DFT results

Task: estimate the r2SCAN result for substitutional Bi on the Ti site (BiTi) in a sheet of TiMoTe₄ (25% Bi-doped).
Answer: density of states N(E) averaged over approximately EF ± 0.4 eV 0.539 states/eV per atom

Q: What does r2SCAN give for Cu substituting for Pt in Ti2Pt2SiGe [P-4m2] (1 in 8)?
A: The lattice parameter a is 4.160 Å, the lattice parameter c is 5.889 Å, the mean dopant–neighbour distance over the 8 closest atoms is 2.501 Å and the relative change in volume per atom is -1.104 %.

Task: estimate the PBEsol result for substitutional S on the N site (SN) (site 2 of 5) in ordered Ta₀.₆Nb₀.₄N [#38] (10% S-doped).
Answer: density of states N(E) averaged over approximately EF ± 0.4 eV 0.142 states/eV per atom

Task: estimate the r2SCAN+D3(BJ)-ATM result for substitutional Sb on the P site (SbP) in ordered NbAs₀.₇₅P₀.₂₅ [#8] (1 of 6 replaced).
Answer: density of states N(E) averaged over approximately EF ± 0.4 eV 0.248 states/eV per atom

Task: estimate the optB86b-vdW result for Li₄SiGeO₆ [#8].
Answer: electron band mass 0.58 m0

Q: What does PBE give for a (110) film of RuAl (about 11 Å thick)?
A: The density of states N(E) averaged over approximately EF ± 0.2 eV is 1.004 states/eV per atom.

Q: What does PBE give for substitutional Ge on the As site (Ge_As) in V₆SiAs [#200] (1 of 4 replaced)?
A: The substitution energy E_sub is 0.52 eV.

Q: What does r2SCAN+D3(BJ) give for a neutral Se vacancy defect (VSe) in ordered AlTe₀.₅Se₀.₅ [#160] (28-atom simulation cell, with respect to the elemental phases) (remark: doubtful: it includes the strain energy of another functional's geometry)?
A: The defect formation energy is 4.14 eV.

Q: What does PBE+D3(BJ) give for a 2D slab of PdPtCl₄ [#7] (2 layers thick)?
A: The ionization potential (IP) is 6.30 eV.

Q: What does r2SCAN give for substitutional Nb on the Ta site (NbTa) in a sheet of tantalum(IV) selenide (TaSe₂) (1 of 12 replaced)?
A: The lattice parameter a is 3.514 Å, the geometric thickness (center to center of the outermost atoms) is 3.504 Å, the mean dopant–neighbour distance over the 6 closest atoms is 2.654 Å and the ΔA_atom/A_atom is -0.030 %.

Task: estimate the PBE result for substitutional Te on the Cl site (TeCl) in PbClI [#62] (1 of 8 replaced).
Answer: lattice parameter a 8.825 Å, b-axis lattice constant 4.436 Å, lattice parameter c 11.33 Å, mean dopant–neighbour distance over the 3 closest atoms 3.204 Å and relative change in volume per atom 2.665 %

Task: estimate the PBEsol result for the (10-10) surface of TaW2 [P-3m1] (7.9 Å film) (remark: doubtful: it includes the strain energy of another functional's geometry).
Answer: specific surface energy 3.68 J m⁻²

Task: estimate the PBE result for Mg3Zn5O8 [Imm2].
Answer: calculated maximum gap around the Fermi energy 1.647 eV and calculated highest occupied to lowest unoccupied eigenvalue gap 1.647 eV

Q: What does PBE give for a neutral W-on-Ti antisite (WTi) (next to 4 Mo, 6 Si and 2 Ti) in Ti₂WMoSi₄ [#25] (32-atom simulation cell, with respect to the elemental phases) (remark: doubtful: it includes the strain energy of another functional's geometry)?
A: The defect formation energy is 1.23 eV.

Task: estimate the r2SCAN result for BePbP2 [R3m].
Answer: density of states N(E) averaged over approximately EF ± 0.4 eV 0.065 states/eV per atom

Task: estimate the MACE-MPA-0 (machine-learned potential) result for the (100) surface of SrCu2O3 [Cmmm] (9.8 Å film).
Answer: specific surface energy 0.72 J m⁻²